Simulation summary

The band of the symmetric N-H stretch of NH2 bonded to Hf (one mode per cell) at the reacting site after the step O-HfI3* + NH3 → O-HfI2(NH2)* + HI (earlier: HfI4 binds at O-H and loses I as HI) on α-cristobalite SiO2(101) with a single-silanol density of 4.9 nm⁻² (1.6 nm² cell) was studied in DFT-PBEsol (remark: such values missed their lab check in r2SCAN+rVV10; another conformer than in r2SCAN+rVV10; the product may have lower forms), where its wave number (harmonic) equals 3385 cm^-1.